PtGaTaTe5 in P31m | r2SCAN+rVV10 | ρ 8.17 g/cm^3 | decomposition energy (negative if stable) 52 meV/atom | cohesive energy per atom 4.13 eV/atom | DOS at the Fermi level 0.17 per eV per atom
Cu3Pt2GaIr6S16 in I-42m | HSE06 | ΔE_f -0.58 eV/atom
IrWO5 in Cc | r2SCAN+rVV10 (remark: the magnetic order is undecided) | largest atomic magnetic moment 0.11 μB | saturation magnetization 0.01 T | Fermi-level spin polarization magnitude 5 % | energy advantage of parallel spin alignment over the best alternative arrangement 1 meV per magnetic atom
Cr2GaGe in P4/nmm | r2SCAN (remark: the magnetic order is undecided) | magnetic moment 0.67 μ_B/atom
CuMnFeO4 in P4122 | PBE0 | average volume per atom 10.7 Å3/atom
Ca2MgMn2O2N2 in I4/mmm, (116) facet | r2SCAN (remark: may be polar) | E_surf 1.26 J m⁻²
MgB7 in Imma | diffusion Monte Carlo on cohesion (with LDA's fixed nodes, against r2SCAN) | ΔE_coh (DMC − DFT) -0.19 eV/atom
Mn2Rh2H in Cmce | r2SCAN | average volume per atom 12.0 Å3/atom
FePO4 in I-4, element: Li | r2SCAN+U | average binding energy of interstitial Li 3.22 eV | average Li intercalation voltage 3.22 V | volumetric strain ΔV/V_0 due to filling with Li -14.3 % | number of Li atoms inserted per formula unit 1 | energy above competing phases after full Li insertion 44 meV/atom
LaYCo2Ru2 in Imm2 | PBEsol | ΔE_f -0.13 eV/atom
BaCaS2 in P63/mmc | r2SCAN | calculated band-gap energy 2.62 eV
Nb2V5 in P6/mmm | r2SCAN | ΔE_f 0.04 eV/atom